Ge3Si3N8 (space group P-6, hexagonal) by HSE06 hybrid DFT → calculated max. energy gap near EF 4.583 eV, calculated HOMO-LUMO energy gap ΔEHL 4.583 eV